First-principles data

[HSE06 (partly with r2SCAN force constants) + T-matrix and Boltzmann transport] β-silicon nitride, Fe interstitial (Feᵢ), neutral, 2 unpaired electrons, 1e20 defects/cm³, averaged over directions (remark: the same calculation in r2SCAN missed its lab check; leaves out scattering by the defect's spin or reorientation; may not be converged in the phonon mesh; this method makes the pure crystal's conductivity far too high): excess thermal resistivity at 300 K = 3.4 m K/kW